First-principles data

Task: estimate the HISS result for the point defect Rh$_\text{Hf}$ in baddeleyite-type HfO$_{2}$ (net spin 0 μB at charge -1 and 1 μB at charge -2) (remark: such values missed their lab check).
Answer: vertical photoluminescence energy for electron capture at charge -1 0.47 eV and vertical absorption energy for exciting an electron from the defect at charge -2 to the conduction band 3.46 eV

Task: estimate the HISS result for the point defect Mo$_\text{In}$ in cubic In$_{2}$O$_{3}$ (on the In site with 6 O neighbours at a mean 2.19 Å, net spin 0 μB at charge +3 and 1 μB at charge +2) (remark: such values missed their lab check).
Answer: vertical photoluminescence energy for electron capture at charge +3 0.69 eV and vertical absorption energy for exciting an electron from the defect at charge +2 to the conduction band 2.74 eV

Task: estimate the DD-r2SCAN result for the point defect Co$_\text{Ga}$ in wurtzite GaN (P6$_{3}$mc, no. 186) (net spin 4 μB at charge 0 and 3 μB at charge -1) (remark: such values missed their lab check).
Answer: vertical photoluminescence energy for electron capture at charge 0 1.49 eV, vertical absorption energy for exciting an electron from the defect at charge -1 to the conduction band 2.54 eV, vertical emission energy for radiative capture of a hole by the defect in charge state -1 1.15 eV and vertical absorption energy for exciting a valence band electron to the defect at charge 0 2.20 eV

Q: What does DD-r2SCAN give for interstitial C in 4H-SiC (P63mc) (net spin 1 μB at charge +1 and 2 μB at charge 0) (remark: the spin is unsure; such values missed their lab check)?
A: The vertical photoluminescence energy for electron capture at charge +1 is 1.42 eV, the vertical absorption energy for exciting an electron from the defect at charge 0 to the conduction band is 2.35 eV, the vertical emission energy for radiative capture of a hole by the defect in charge state 0 is 1.15 eV and the vertical absorption energy for exciting a valence band electron to the defect at charge +1 is 2.08 eV.

Task: estimate the DD-r2SCAN result for the H$_\text{i}$–V$_\text{Si}$ center in diamond cubic Si (Fd-3m, no. 227) (net spin 0 μB at charge +1 and 1 μB at charge 0) (remark: such values missed their lab check).
Answer: vertical photoluminescence energy for electron capture at charge +1 0.87 eV, vertical absorption energy for exciting an electron from the defect at charge 0 to the conduction band 1.12 eV and vertical absorption energy for exciting a valence band electron to the defect at charge +1 0.28 eV

Q: What does HISS give for the point defect Pt$_\text{Hf}$ in HfZrO$_{4}$ (Pc, no. 7) (net spin 1 μB at charge -1 and 0 μB at charge -2, in a metastable form at charge -2) (remark: such values missed their lab check)?
A: The vertical photoluminescence energy for electron capture at charge -1 is 1.19 eV and the vertical absorption energy for exciting an electron from the defect at charge -2 to the conduction band is 4.26 eV.

Q: What does DFT (r2SCAN) give for Nb on Si's site in α-quartz SiO2 (P3221) (net spin 0 μB at charge +1 and 1 μB at charge 0) (remark: such energies were too low in their lab check)?
A: The vertical photoluminescence energy for electron capture at charge +1 is 1.25 eV, the vertical absorption energy for exciting an electron from the defect at charge 0 to the conduction band is 4.17 eV, the vertical emission energy for radiative capture of a hole by the defect in charge state 0 is 2.44 eV and the vertical absorption energy for exciting a valence band electron to the defect at charge +1 is 5.36 eV.

Task: estimate the HISS result for interstitial C in β-Ga2O3 (C2/m) (net spin 1 μB at charge +1 and 0 μB at charge 0, in a metastable form at charge +1) (remark: one charge is never the lowest (negative U); such values missed their lab check).
Answer: vertical photoluminescence energy for electron capture at charge +1 0.51 eV and vertical absorption energy for exciting an electron from the defect at charge 0 to the conduction band 3.32 eV

Q: What does HISS give for the point defect P$_\text{Ga}$ in zinc-blende GaAs (F-43m, no. 216) (net spin 1 μB at charge +1 and 0 μB at charge 0, in a metastable form at charge 0) (remark: the same atoms are lower as another defect; such values missed their lab check)?
A: The vertical photoluminescence energy for electron capture at charge +1 is 0.34 eV, the vertical absorption energy for exciting an electron from the defect at charge 0 to the conduction band is 0.64 eV, the vertical emission energy for radiative capture of a hole by the defect in charge state 0 is 1.08 eV and the vertical absorption energy for exciting a valence band electron to the defect at charge +1 is 1.37 eV.

Task: estimate the hybrid DFT (HSE06) result for As on N's site in beta-Si3N4 (P63/m) (on the N site with 3 Si neighbours at a mean 1.73 Å, net spin 0 μB at charge +2 and 1 μB at charge +1) (remark: one charge is never the lowest (negative U); such energies were too low in their lab check).
Answer: vertical photoluminescence energy for electron capture at charge +2 2.25 eV, vertical absorption energy for exciting an electron from the defect at charge +1 to the conduction band 5.33 eV, vertical emission energy for radiative capture of a hole by the defect in charge state +1 0.44 eV and vertical absorption energy for exciting a valence band electron to the defect at charge +2 3.52 eV

Task: estimate the DD-r2SCAN result for the point defect O$_\text{Ge}$ in diamond-cubic Ge (Fd-3m, no. 227) (net spin 0 μB at charge 0 and 1 μB at charge -1) (remark: it has rearranged away from the named sites; such values missed their lab check).
Answer: vertical photoluminescence energy for electron capture at charge 0 0.37 eV, vertical absorption energy for exciting an electron from the defect at charge -1 to the conduction band 0.54 eV, vertical emission energy for radiative capture of a hole by the defect in charge state -1 0.16 eV and vertical absorption energy for exciting a valence band electron to the defect at charge 0 0.34 eV

Q: What does hybrid DFT (HSE06) give for the point defect Rh$_\text{i}$ in sapphire (Al$_{2}$O$_{3}$) (net spin 1 μB at charge +2 and 2 μB at charge +1) (remark: such energies were too low in their lab check)?
A: The vertical photoluminescence energy for electron capture at charge +2 is 2.48 eV, the vertical absorption energy for exciting an electron from the defect at charge +1 to the conduction band is 5.73 eV, the vertical emission energy for radiative capture of a hole by the defect in charge state +1 is 2.38 eV and the vertical absorption energy for exciting a valence band electron to the defect at charge +2 is 5.63 eV.

Q: What does hybrid DFT (HSE06) give for the point defect Ge$_\text{N}$ in wurtzite AlN (net spin 2 μB at charge +3 and 3 μB at charge +2) (remark: one charge is never the lowest (negative U); a lower electronic state was found; such energies were too low in their lab check)?
A: The vertical photoluminescence energy for electron capture at charge +3 is 2.03 eV and the vertical absorption energy for exciting a valence band electron to the defect at charge +3 is 3.57 eV.

Task: estimate the hybrid DFT (HSE06) result for the point defect V$_\text{Si}$ in sinoite (Si$_{2}$N$_{2}$O) (net spin 0 μB at charge 0 and 1 μB at charge -1, in a metastable form at charge 0) (remark: a lower electronic state was found; one charge is never the lowest (negative U); such energies were too low in their lab check).
Answer: vertical photoluminescence energy for electron capture at charge 0 3.95 eV and vertical absorption energy for exciting a valence band electron to the defect at charge 0 2.65 eV

Q: What does HISS give for the point defect Hg$_\text{Zr}$ in monoclinic ZrO$_{2}$ (P2$_{1}$/c, no. 14) (net spin 0 μB at charge 0 and 1 μB at charge -1, in a metastable form at charge 0) (remark: a lower electronic state was found; one charge is never the lowest (negative U); such values missed their lab check)?
A: The vertical photoluminescence energy for electron capture at charge 0 is 3.42 eV.

Q: What does DFT (r2SCAN) give for Sb on Si's site next to a vacancy of Ge in zinc-blende SiGe (F-43m) (an ordered alloy, net spin 0 μB at charge -1 and 1 μB at charge -2) (remark: it has rearranged away from the named sites; the same atoms are lower as another defect; such energies were too low in their lab check)?
A: The vertical photoluminescence energy for electron capture at charge -1 is 0.12 eV and the vertical absorption energy for exciting a valence band electron to the defect at charge -1 is 0.66 eV.

Task: estimate the hybrid DFT (HSE06) result for Cu on C's site in C (Fd-3m) (net spin 3 μB at charge 0 and 2 μB at charge -1) (remark: such energies were too low in their lab check).
Answer: vertical photoluminescence energy for electron capture at charge 0 2.42 eV, vertical absorption energy for exciting an electron from the defect at charge -1 to the conduction band 2.78 eV, vertical emission energy for radiative capture of a hole by the defect in charge state -1 2.51 eV and vertical absorption energy for exciting a valence band electron to the defect at charge 0 2.87 eV